Calculated properties

Formula & Space group & Method & Magnetization M [μB per atom] \\
\hline
orthorhombic vanadium tin oxide VSnO$_{4}$ & Cmmm, No. 65 & HSE06 & 0.17 \\